Computed values

Compound & Case & Method & C-O bond length in the transition state (breaking bond) [Å] & Modulus of the imaginary harmonic frequency of the transition structure on a rigid slab [cm-1] & net atomic Bader charges summed over the adsorbate in the transition state [e] & ZPE correction to the forward barrier [eV] \\
\hline
the reaction cyclo[C(CH2CH3)(O)CHCHCHCHCH]* → PhEt* + O* on Mo(110) & PhEt: ethylbenzene & rev-vdW-DF2 & 1.72 & 304 & -1.80 & -0.04 \\